Computed values

Within rev-vdW-DF2, the band of the umbrella of CH3 bonded to C (mixed with the antisymmetric deformation of CH3 bonded to C; the lower in wavenumber of 2 such; one mode per cell) at the reacting site before the step Et* → CH2=CH2* + H* (earlier: Et is adsorbed alone) on bare Mo(110) (1.1 nm² cell) (remark: not checked against measurements) is found to have a per-cell infrared absorption intensity for light polarized normal to the surface of 3.7 km/mol.

The band of the antisymmetric Si-C stretch of CH3 bonded to Si (mixed with the skeletal bend at Si bonded to two C and two O; rock of CH3 bonded to Si; one mode per cell) at the reacting site after the step O-H* + SiMe3(OEt) → O-SiMe2(OEt)* + CH4 on amorphous SiO2 with 4.1 OH per nm² (1.5 nm² cell) was studied in rev-vdW-DF2 (remark: not checked against measurements; one small patch, and a learned potential made the glass; the product may have lower forms), where its per-cell infrared absorption intensity for light polarized normal to the surface equals 1.1 km/mol.

Within PBEsol, the band of the Si-H stretch of SiH bonded to three Si (the higher in wavenumber of 2 such; one mode per cell) at the reacting site after the step H2O(g) → OH* + H* (at two bonded surface atoms (bare Si and bare Si)) on otherwise H-terminated Si(110) (1.3 nm² cell) (remark: not checked against measurements; the product may have lower forms) is found to have a per-cell infrared absorption intensity for light polarized normal to the surface of 7.8 km/mol.

Within PBEsol, the band of the twist of CH2 bonded to two C (mixed with the twist of CH2 bonded to C and Si; one mode per cell) at the reacting site after the step O-H* + Si(nPr)Cl3 → O-Si(nPr)Cl2* + HCl on hydroxyl-terminated monoclinic HfO$_{2}$(-111) with 2.3 terminal and 2.3 bridged OH per nm² (1.3 nm² cell) (remark: not checked against measurements; the product may have lower forms) is found to have a per-cell infrared absorption intensity for light polarized normal to the surface of 0.2 km/mol.

The band of the skeletal bend at N bonded to two C and two Ir (mixed with the skeletal bend at Ir bonded to 9 Ir and N; the 3rd highest in wavenumber of 3 such; one mode per cell) at the reacting site after the step Ti(NMe2)4 → Ti(NMe2)3* + NMe2* on clean Ir(111) (1.0 nm² cell) was studied in rev-vdW-DF2 (remark: not checked against measurements; the product may have lower forms), where its per-cell infrared absorption intensity for light polarized normal to the surface equals 0.0 km/mol.

Within rev-vdW-DF2, the band of the bend of NH bonded to three Al (mixed with the Mo-O stretch of O bonded to Mo; the lower in wavenumber of 2 such; one mode per cell) at the reacting site after the step N-H* + MoO2Cl2 → N-MoO2Cl* + HCl on AlN(10-10) fully covered with Al–NH$_{2}$ and N–H groups (one adsorbate per top-layer Al or N) (0.9 nm² cell) (remark: not checked against measurements; the product may have lower forms) is found to have a per-cell infrared absorption intensity for light polarized normal to the surface of 22 km/mol.

The band of the symmetric In-C stretch of CH3 bonded to In (one mode per cell) at the reacting site after the step InMe3 → InMe2* + Me* on Ru(0001)-(2×2)-O (hcp hollow, 1/4 ML) (1.0 nm² cell) was studied in rev-vdW-DF2 (remark: not checked against measurements; the product may have lower forms), where its per-cell infrared absorption intensity for light polarized normal to the surface equals 3.2 km/mol.

Within rev-vdW-DF2, the band of the wag of CH2 bonded to C and N (mixed with the umbrella of CH3 bonded to C; 2 modes per cell) at the reacting site before the step O-H* + O-SiH2(NEt2)* → (O)2SiH2* + HNEt2 (earlier: SiH2(NEt2)2 binds at O-H and loses NEt2 as HNEt2) on amorphous InGaZnO$_{4}$ surface model (OH coverage = 6.9 nm⁻²) (1.2 nm² cell) (remark: not checked against measurements; one small patch, and a learned potential made the glass) is found to have a per-cell infrared absorption intensity for light polarized normal to the surface of 6.7 km/mol.

Within PBEsol, the band of the in-plane vibration of H bonded to three Rh (the lower in wavenumber of 2 such; one mode per cell) at the reacting site before the step OMe* + H* → MeOH (earlier: MeOH dissociates at a bond to H) on clean Rh(111) (1.0 nm² cell) (remark: not checked against measurements) is found to have a per-cell infrared absorption intensity for light polarized normal to the surface of 0.1 km/mol.

The band of the umbrella of CH3 bonded to Si (3 modes per cell) at the reacting site before the step O-SiMe3* + ZnEt2 → O-ZnEt* + SiMe3Et (earlier: SiMe3(NMe2) binds at O-H and loses NMe2 as HNMe2) on α-Al$_{2}$O$_{3}$(0001) (hydroxylated, bridging OH: 15.3 nm⁻²) (1.4 nm² cell) was studied in rev-vdW-DF2 (remark: not checked against measurements), where its per-cell infrared absorption intensity for light polarized normal to the surface equals 27 km/mol.

The band of the free N-H stretch of hydrogen-bonded NH2 bonded to Si (the higher in wavenumber of 2 such; one mode per cell) at the reacting site before the step N-H* + N-Hf(NH2)3* → (N)2Hf(NH2)2* + NH3 (earlier: HfCl4 binds at N-H and loses Cl as HCl, then NH3 replaces the grafted group's Cl with NH2, releasing HCl (three times)) on β-Si$_{3}$N$_{4}$(0001) (NH$_{2}$: 6.0 nm⁻², NH: 6.0 nm⁻²) (1.5 nm² cell) was studied in r2SCAN+rVV10 (remark: not checked against measurements), where its per-cell infrared absorption intensity for light polarized normal to the surface equals 0.3 km/mol.

The band of the antisymmetric C-H stretch of CH3 bonded to Si (6 modes per cell) at the reacting site after the step O-H* + SiMe3(NMe2) → O-SiMe3* + HNMe2 on ZrO$_{2}$(001) (monoclinic, hydroxylated, 7.5 bridging OH/nm²) (1.1 nm² cell) was studied in r2SCAN+rVV10 (remark: not checked against measurements; the product may have lower forms), where its per-cell infrared absorption intensity for light polarized normal to the surface equals 23 km/mol.

Within rev-vdW-DF2, the band of the symmetric Si-C stretch of CH3 bonded to Si (one mode per cell) at the reacting site after the step O-H* + SiMe3(NMe2) → O-SiMe3* + HNMe2 on OH/H-terminated Ge(100)-(2×1) (one of each per dimer, all OH on the same side of the dimer row) (1.3 nm² cell) (remark: not checked against measurements; the product may have lower forms) is found to have a per-cell infrared absorption intensity for light polarized normal to the surface of 0.6 km/mol.